Neutral indium on the aluminum site (In_{Al}) (next to 1 As and 3 P) in monoclinic ordered In₀.₅Al₀.₅P₀.₅As₀.₅ (Cm) (vs. pure elements, 36 atoms/cell) was studied in r²SCAN+D4 (remark: doubtful: it includes the strain energy of another functional's geometry), where its E_form equals 0.54 eV. Within PET-OMat-S (machine-learned potential), tetragonal HfMoSb (I4/mmm) is found to have an E_form of -0.28 eV per atom. Within DFT (r2SCAN), a (101) slab of tetragonal Mg₃Au₂In (P4/mmm) (12.5 Å thick film) is found to have a N(E) within ~0.2 eV of EF of 0.321 states/eV per atom. A sheet of CrSeBr (P3m1) (3 layers) was studied in rVV10+SOC, where its net magnetic moment μ equals 1.00 μ_B/atom. A (110) slab of cubic palladium silicide (Fm3̄m) (12.0 Å thick film) was studied in HISS (remark: doubtful: it includes the strain energy of another functional's geometry), where its surface formation energy equals 1.07 J/m2. Within PET-OMat-S (machine-learned potential), tetragonal RuCo₄InGa₂ (I4/mmm) is found to have an E_form of 0.01 eV per atom. Within PET-OMat-S (machine-learned potential), zinc at the indium position (Zn_{In}) (site 1 of 4) in monoclinic In₄NPAs₂ (Pm) (site fraction 1/16) is found to have a substitutional energy of 0.22 eV. Within DFT (r2SCAN), the (001) surface of HfTi2Sb (Cmcm) (7.8 Å film) is found to have a N(E) within ~0.2 eV of EF of 1.222 states/eV per atom.